DFT results

* monoclinic ordered Mg₀.₅Cd₀.₂₅Zn₀.₂₅Se (space group #8): GGA-PBE mean bond length between the Se site and its 4 nearest neighbours 2.592 angstrom